Calculated properties

Crystal	Symmetry	Case	Functional	Remark	me* [m₀]
SnZrPb₂O₆	P4mm, #99	-3.6% uniaxial strain along [001]	GLLB-SC	-	0.37
Zn4SeTe3	I-42m	-	PBE+D3	-	0.09
GeSi₂O₆	C2, #5	+1% biaxial strain in the (001) plane	PBE+D3(BJ)	-	0.66
beta-quartz GeO2	P6222	-	PBEsol	-	0.39
PbHf₂Sr₃O₉	P3̄m1, #164	-	PBEsol	-	0.46
AlGaSc₃N₅	I4mm, #107	+0.75% biaxial strain in the (001) plane	PBEsol	doubtful: the gap is so narrow that the bands may be inverted	0.22
ordered Zr₀.₅Ti₀.₅O₂	Pmn2₁, #31	+2% biaxial strain in the (001) plane, other dimensions held	LDA	-	0.96
CdMg₅O₆	P2/m, #10	-	PBE	-	0.31